First-principles data

Calculations on the reaction O-Fe(iPr-amd)* + H2 → O-FeH* + HiPr-amd (co-reactant's ligand exchange; following O-H* + Fe(iPr-amd)2 → O-Fe(iPr-amd)* + HiPr-amd; the grafted Fe is bonded to one O and one OH of the surface; iPr-amd = N,N'-diisopropylacetamidinato) on α-cristobalite SiO2(101) with 4.9 single silanols per nm² (1.63 nm² cell) with r²SCAN+rVV10 yield a length of the new Fe-H bond in the product of 1.62 Å.